Simulation summary

## Pt2PdAu (Pmm2, orthorhombic)
EAM (force field) results
volume: 15.5 Å³ per atom

## Be2ZnCdO4 (Pm, monoclinic)
MACE-MPA-0 (machine-learned potential) results
volume: 10.2 Å³ per atom

## Mo2Pt4NiSi5 (Pm, monoclinic)
r²SCAN results
volume: 14.7 Å³ per atom

## NaAg3Ta2Sb2O12 (R3, rhombohedral)
GGA-PBE results
volume: 12.3 Å³ per atom